DFT results

the tetragonal Sr3Al2O6 (101) surface [I4/mmm, No. 139] (7.4 Å slab) was studied in HSE06, where its EA equals 1.74 eV.
The (110) surface of SrHN [Pnma] (10.4 Å film) was studied in vdW-DF-cx, where its EA equals 1.93 eV.
Within r2SCAN, the (010) surface of BaSr2FeO5 [Immm] (5.8 Å film) is found to have an EA of 4.48 eV.
A (010) film of ScAlO3 (about 8 Å thick (on the ordered crystal's own axes), with In for the outermost Sc) was studied in HISS+SOC, where its EA equals 3.32 eV.
Within HISS, a nanosheet of rhombohedral VSe2 [R3m, No. 160] (2-layer stack) (remark: doubtful) is found to have an EA of 5.64 eV.
Within sX-LDA, the (11-20) surface of AcTlSe2 [R-3m] (9.0 Å film) is found to have an EA of 2.59 eV.
the rhombohedral BeZn4S5 (11-20) surface [R3m, No. 160] (3.7 Å slab) was studied in PBEsol, where its EA equals 3.12 eV.
Within PBEsol, the orthorhombic Cu2SiSSe2 (100) surface [Cmc21, No. 36] (11.4 Å slab) is found to have an EA of 3.74 eV.
Within r2SCAN, the (010) surface of Li2ZrO3 [Cmmm] (9.5 Å film) is found to have an EA of 2.04 eV.
the orthorhombic YWN3 (001) surface [Cmcm, No. 63] (12.0 Å slab) was studied in TM, where its EA equals 4.73 eV.
the orthorhombic AgInSe2 (100) surface (14.6 Å slab) was studied in HISS, where its EA equals 4.64 eV.
the hexagonal ordered Ba0.5Sr0.5O (11-20) surface [P-6m2, No. 187] (7.3 Å slab) was studied in r2SCAN, where its EA equals 0.69 eV.